With PBEsol+D3, we obtain for a neutral As vacancy (site 3 of 4) in In2PAs (space group Cm) (32-atom cell, from the pure elements) (remark: doubtful: it includes the strain energy of another functional's geometry) an E$_{form}$ of 2.7 eV.
Calculations on a substitutional Bi impurity at the Sc site (Bi$_{Sc}$) (14-fold site) in Sc$_3$GeN (space group #63) (1 in 18) with r2SCAN+SOC yield a DOS within ~0.4 eV of E$_F$ of 0.607 states/eV per atom.
Calculations on a neutral native H interstitial (H$_{i}$) in SrBeAsH (space group #129) (32-atom cell, from the pure elements) with HSE06 hybrid DFT (remark: doubtful: it includes the strain energy of another functional's geometry) yield an E$_{form}$ of 1.9 eV.
Calculations on the (100) surface of Cd5SSe4 (space group I-4m2) (4.3 Å film) with r2SCAN+rVV10 yield a surface energy σ of 0.4 J/m2.
With SCAN+rVV10, we obtain for Rb$_4$K$_2$AsBi (space group #156) a formation energy per atom of -0.4 eV atom⁻¹.
With SOGGA, we obtain for the (010) surface of Pd6NiAl2 (space group Fmmm) (10.3 Å film) a DOS within ~0.2 eV of E$_F$ of 0.742 states/eV per atom.
Calculations on the Sc$_4$CoPd$_2$Zn (10$\bar{1}$0) surface (space group #166) (4.0 Å film) with HSE06 hybrid DFT yield a work function of 3.0 eV.
With HSE06 hybrid DFT, we obtain for the (11-20) surface of Hf2CSi (space group P63/mmc) (8.1 Å film) a calculated energy band gap of 0.0 eV.
With RS-DDH+SOC, we obtain for CdHg$_2$Zn$_5$S$_8$ (space group #156) a calculated width of the largest electronic gap close to E$_F$ of 1.525 eV and a calculated ε(lowest unoccupied) − ε(highest occupied) of 1.525 eV.
Calculations on Al$_3$BAs$_4$ (space group #8) with r2SCAN meta-GGA yield a volume per atom of 20 Å^3/atom.
With HSE06 hybrid DFT, we obtain for a substitutional Cl impurity at the P site (Cl$_{P}$) (site 3 of 8) in TaNbMo$_2$P$_4$ (space group #156) (12.5% Cl) a DOS within ~0.4 eV of E$_F$ of 0.338 states/eV per atom.
Calculations on a neutral Mg vacancy in Mg4RhNi (space group I422) (24-atom cell) with DFT-LDA yield a DOS within ~0.4 eV of E$_F$ of 0.488 states/eV per atom.
With r2SCAN meta-GGA, we obtain for the SnTe$_3$ (110) surface (space group #123) (9.4 Å film) a work function of 4.4 eV.
With MACE-MPA-0 (machine-learned potential), we obtain for the Ir$_3$PtGa$_4$ (110) surface (space group #123) (4.1 Å film) a surface energy σ of 1.3 J/m2.
With DFT (PBEsol), we obtain for Ta4InC2As (space group P-6m2) a DOS within ~0.4 eV of E$_F$ of 0.372 states/eV per atom.
Calculations on the (100) surface of Cd5S2Se3 (space group I-4m2) (8.5 Å film) with r2SCAN meta-GGA yield an ionization potential of 6.0 eV.